Calculated properties

We ran r²SCAN+rVV10 with HSE06 band edges on chromium at an interstitial site in molybdenite (molybdenum disulfide) (P6_3/mmc, no. 194) (remark: further charges may be stable) and found that its no-phonon line energy for electron trapping by the defect in charge state +2 is 1.27 eV, its structural relaxation energy after a defect of charge +2 captures an electron is 0.07 eV, its vertical emission energy for radiative electron capture by the +2 state is 1.20 eV and its photoluminescence linewidth at room temperature for recombination of a conduction-band electron with the defect in charge state +2 is 0.14 eV.